crystal, space group, system, functional, remark, result, lab value
ZnAl₂GeN₄, "I4̄2m, no. 121", -, an optimally tuned hybrid with spin-orbit coupling, -, calculated band gap Eg 4.7 eV, -
Mn₃Fe₃Ga₂, "P4̄m2, no. 115", -, r2SCAN meta-GGA, -, maximum local moment m_max 3.55 μB; volume magnetization μ0M 0.82 T; abs(P(EF)) 32 %; energy of the lowest non-ferromagnetic order relative to the ferromagnetic state -39 meV per magnetic atom, -
fluorite-type LaH2, Fm-3m, -, the relaxation of a second structure type (r2SCAN), -, ΔEg^DFT (initial phase → rutile phase) 0.00 eV; (V_rutile − V_initial)/V_initial 11.2 %, -
La₄In, "I4/m, no. 87", -, r2SCAN meta-GGA, -, mean atomic volume 33 A^3/atom, -
InAsTe₃, "P2₁/m, no. 11", -, r2SCANh, -, calculated band gap Eg 0.3 eV, -
TaRhGe, "Pnma, no. 62", -, r2SCAN meta-GGA, -, shear modulus μ 102 GPa; elastic modulus 266 GPa, -
(101̄7)-oriented LuBi(BO₃)₂ surface, "R3̄, no. 148", -, r2SCAN meta-GGA, perhaps lowered by a distortion, specific surface energy 0.7 J/m^2, -
VCoSi, Pnma, -, r2SCAN meta-GGA, -, density 6.41 g/cc; energy relative to competing phases -32 meV/atom; cohesive energy (E_coh) 5.24 eV per atom, -
(101̄0)-oriented Cd₃Te₂S surface, "P3m1, no. 156", -, r2SCAN+rVV10, -, specific surface energy 0.5 J/m^2, -
Zr₂Fe₃Al, "P6₃/mmc, no. 194", -, r2SCAN meta-GGA, -, energy of the FM state above the lowest magnetic order (collinear or noncollinear) 15 meV per magnetic atom, -
ZnNi₂O₄, "I4₁/a, no. 88", -, r2SCAN meta-GGA, -, density 5.99 g/cc; energy relative to competing phases -36 meV/atom; cohesive energy (E_coh) 4.44 eV per atom, -
tetragonal GeS2, I-42d, (100) surface, r2SCAN+rVV10, -, specific surface energy 0.7 J/m^2, -
CaZnOS, "P6₃mc, no. 186", -, r2SCAN meta-GGA, -, shear modulus μ 38 GPa; elastic modulus 98 GPa, -
NaAlO₂, "Fd3̄m, no. 227", -, r2SCAN meta-GGA, -, E_form -2.5 eV per atom, NaAlO2 (Pna21): formation enthalpy -1137.3 kJ/mol (298 K)
(111)-oriented Ca₃TeO₆ surface, "P2₁/c, no. 14", -, r2SCAN+rVV10, -, specific surface energy 1.6 J/m^2, -
LiTlHPO3, C2, -, G0W0 with spin-orbit coupling, -, calculated band gap Eg 6.2 eV, -